Computed values

Task: estimate the r2SCAN meta-GGA result for La2FeRhSi2 [P-4m2].
Answer: avg. Bader charge (La) 1.25 e, avg. Bader charge (Fe) -0.06 e, avg. Bader charge (Rh) -1.16 e and avg. Bader charge (Si) -0.64 e

Q: What does r2SCAN meta-GGA give for Ca2AgAu2 [Immm]?
A: The stiffness coefficient c11 is 89.3 GPa, the stiffness coefficient c12 is 65.1 GPa, the stiffness coefficient c13 is 43.0 GPa, the stiffness coefficient c22 is 93.0 GPa, the stiffness coefficient c23 is 41.5 GPa and the stiffness coefficient c33 is 81.6 GPa.